Calculations on I-42d ZnGeP2(110) on I-42d CuInS2(110) with r2SCAN+rVV10 yield a work of separation of 1.62 J m⁻², a minimum atom–atom distance between film and substrate of 2.24 Å and an interface dipole of 0.121 eV.
With r2SCAN+rVV10, we obtain for a HoRh (100)/strontium bismuth tantalate (100) stack a minimum atom–atom distance between film and substrate of 2.13 Å and an interface dipole of -0.0892 eV.